Crystal  Symmetry  Method  Remark  Formation energy per atom [eV/atom]
CaSbAsO6  P-31m, no. 162  DFT (PBEsol)  -  -1.84
Ag4Pt3  Imm2, no. 44  r2SCAN meta-GGA  doubtful: it includes the strain energy of another functional's geometry  0.01
CdSnBi2  Pmmn, no. 59  OFR2  doubtful: it includes the strain energy of another functional's geometry  0.08
KFe4F13  I-4, no. 82  PBE+U  -  -2.56
Ag2CdGeTe4  I-42m, no. 121  r2SCAN meta-GGA  -  -0.21
YCo2In  Pmma  r2SCAN meta-GGA  -  -0.32
In2CS  P-4m2  PET-OMat-S (machine-learned potential)  -  0.18
ordered WS0.5Se1.5  Pmm2, no. 25  HSE06 hybrid DFT  doubtful: it includes the strain energy of another functional's geometry  -0.66